Calculated properties

Crystal  Space group  Theory  Result  experiment
NiBe  Pm-3m  r²SCAN  density 6.48 g/cm³; formation energy with respect to competing phases -81 meV per atom; cohesive energy 4.69 eV per atom; density of states at the Fermi level 0.53 per eV per atom  density 6.252 g/cm³ (X-ray density)
trigonal V₇Ga₈MgO₂₄  P3̄m1, #164  r2SCAN+U  density 5.31 g/cm³; formation energy with respect to competing phases 66 meV per atom  -